First-principles data

| formula | symmetry | case | method | remark | result |
|---|---|---|---|---|---|
| slab model of the orthorhombic Pca21 HfO₂ (001) surface (free-standing, 6 cation layers) | - | polar axis c, with 2 HF taken up on each face per 26 Å² cell, faces named by its polarization as cut | r²SCAN+rVV10 | not checked against measurements; the film left that phase as it relaxed, and what it became depends on the search; sensitive to the arrangement of H; the k-mesh can miss a band edge | depth of the conduction band minimum below the vacuum level of the positive polar face 1.71 eV |
| NiAl | Pm3̄m, cubic | in shear on (112) along [11-1], other stresses relaxed | DFT-PBEsol | not checked against measurements; in r2SCAN an instability sets in before the peak | engineering shear strain γm corresponding to the stress maximum 28 % |
| TaSi₂ | P6₂22, hexagonal | vacancy-mediated potassium diffusion, on Si's site, paired with a vacancy of Si | DFT-r2SCAN | this method missed its lab check | activation energy of diffusion at a fixed vacancy concentration 0.46 eV |
| gaseous Mn(SiH3)(CO)4⁺ | - | doublet, rearranged, cation of: tetracarbonyl(silyl)manganese | ωB97X-D3(BJ) | - | zero-point energy 1.675 eV |
| α-cristobalite SiO₂ (101) slab, NH₂ coverage 4.9 nm⁻² | - | etch step (*O)SiF3 + HCl(g) → *OH + SiClF3(g) (HCl breaking the last Si-O back bond; once the site has reacted with 2 HF), 1.63 nm² cell | rev-vdW-DF2//r²SCAN+rVV10 | r2SCAN+rVV10 missed its lab check on barriers; a higher saddle may lie on the way; the surface is metastable, as it has a lower form | TS energy relative to isolated reactants 0.87 eV; E(TS) − E(adsorbed products) 0.64 eV |
| interstitial Ag in amorphous La₂O₃ | - | charge 0, mean over cells | DFT-r2SCAN | a learned potential made the glass | q_Bader(Ag) at the starting point of migration -0.03 e; M_tot at the migration IS 1 μ_B; minimum Ag–neighbour separation at the beginning of the migration path 2.25 Å; distortion energy of the amorphous matrix in the initial state of migration -0.64 eV |
| reaction Ti(CH3)Cl3* → Ti(CH3)Cl2* + Cl* on Al-terminated γ-TiAl(110) precovered with 8.8 Cl per nm² | - | 1.37 nm² cell | RPBE//rev-vdW-DF2 | the surface itself rearranges; counts from the reactant's rearranged layer; the top may be too high, as its layer is in a higher form than the reactant's; the search may have missed a lower arrangement of the layer; may include a further rebuilding of the surface; the layer is metastable; only an estimate, as no saddle converged; it binds differently on the clean surface | change in apparent activation energy relative to the clean surface, both measured from the gas phase 5.64 eV |
| gaseous MnEt(CO)5 | - | name: pentacarbonyl(ethyl)manganese | ωB97X-D3(BJ) | - | shortest center-to-ligand Mn-C distance 1.833 Å; longest Mn–C distance from the central atom to a ligand 2.171 Å; minimum bond angle θ(C–Mn–C) 82 deg; ∠(C–Mn–C)_max 176 deg |
| gaseous Pd(CO)4 | - | name: tetracarbonylpalladium | binary-encounter-Bethe (BEB) theory on G0W0 levels//ωB97X-D3(BJ) | not checked against measurements | electron-impact ionisation rate coefficient for Maxwellian electrons at kT = 2 eV 5.3e-16 m³/s; electron-impact ionisation rate coefficient for Maxwellian electrons at kT = 3 eV 3.6e-15 m³/s; electron-impact ionisation rate coefficient for Maxwellian electrons at kT = 5 eV 2.2e-14 m³/s; electron-impact ionisation rate coefficient for Maxwellian electrons at kT = 10 eV 1.1e-13 m³/s |
| bare rutile SnO₂(110) | - | ordered monolayer of the phosphonic acid C8H19O3P (R-PO(OH)2 → RPO3H* + H*, R = octyl, H* on a surface anion), 2.33 molecules per nm², 1 per cell | rev-vdW-DF2 | this kind of calculation missed its lab check; sensitive to the slab's thickness; such tilts were far too large; protons moved, so the layer isn't quite the equation's product | tail tilt angle θ from the surface normal 66 deg |
| β-Ga2O3 | C2/m | C on O's site next to Ge on Ga's site, in its lowest form at each charge | DFT-HSE06 | not checked against measurements | formation enthalpy change ΔHf of the defect (q = +1, EF = E_VBM) at -1.5% hydrostatic volumetric strain 68 meV; formation enthalpy change ΔHf of the defect (q = +1, EF = E_VBM) at +1.5% hydrostatic volumetric strain -67 meV; E_form(ε_biax = -2%) − E_form(ε_biax = 0), (001) plane, q = +1, EF = EV 475 meV; E_form(ε_biax = +2%) − E_form(ε_biax = 0), (001) plane, q = +1, EF = EV -351 meV; ΔEf (q = +1, EF = E_VBM) at -1% strain under uniaxial stress along [100] 98 meV; ΔEf (q = +1, EF = E_VBM) at +1% strain under uniaxial stress along [100] -93 meV |
| the aqueous oxidation of the Si-C bond of Si(OSiH3)(OH)2-CH3 (a cluster model of a low-k organosilicate) by peracetic acid | - | 3 further explicit waters, etchant at 1 mol/L, multistep oxidation | LC-ωPBE-D3(BJ)/SMD//B3LYP-D4 | this method missed its lab check; the change with temperature is unreliable; B3LYP-D4 and ωB97M-V disagree, so the saddle may be misplaced | log10 of the Eyring rate constant per bond (s⁻¹) at 80 °C and 1 M etchant -15.9 |
| rhombohedral BaTiO3 | R3m | Y on Ba's site | DD-RSH-CAM | not converged with the cell's size; this method missed its lab check on levels | zero-phonon line (ZPL) for hole capture at q = 0 3.89 eV; reorganisation energy λ for hole capture by a centre of charge 0 1.12 eV; ⟨ħω⟩ (h⁺ capture, initial q = 0) 81 meV; lower limit of the Huang-Rhys parameter for hole capture at q = 0 13.9; ΔEb (classical, nonradiative hole capture, q = 0) 1.72 eV; emission peak energy for radiative hole capture in charge state 0 2.77 eV |
| ZnInGaO₄ | R3m, rhombohedral | substitutional iridium on the indium site, ordered model, neutral, 1e20 defects/cm³ | r²SCAN + T-matrix and Boltzmann transport | this method missed its lab check; the real, disordered material conducts heat much less well | avg. phonon-defect relaxation rate 1/τ_def (f = 0.5 THz) 0.010 ns⁻¹; avg. phonon-defect relaxation rate 1/τ_def (f = 1 THz) 0.15 ns⁻¹; avg. phonon-defect relaxation rate 1/τ_def (f = 1.5 THz) 0.61 ns⁻¹; avg. phonon-defect relaxation rate 1/τ_def (f = 2 THz) 1.3 ns⁻¹; avg. phonon-defect relaxation rate 1/τ_def (f = 3 THz) 29 ns⁻¹; avg. phonon-defect relaxation rate 1/τ_def (f = 4 THz) 20 ns⁻¹ |
| O vacancy with Mg in place of Hf beside it near the interface of amorphous HfO2 on amorphous SiO2 | - | 0.3 Å into the amorphous HfO2 from interface 1 | HISS | one site in one model; shallow levels aren't counted | stable charge state at the VBM of amorphous HfO₂ 0.00 e; most stable charge state when EF lies at the CBM of a-HfO₂ -2 e |
| pristine copper (111) substrate | - | C atom (in C2H6In; bonded to 3 H and In; one of 2 alike) of the adsorbed product of the step InMe3 → InMe2* + Me*, coverage 1.14 per nm² | PBEsol ΔSCF on r²SCAN+rVV10 geometries | not checked against measurements; the product may have lower forms | ΔBE(C 1s) vs. C bonded to 3 H and In in InMe3(g) (adsorbate-free surface work function added) -1.40 eV |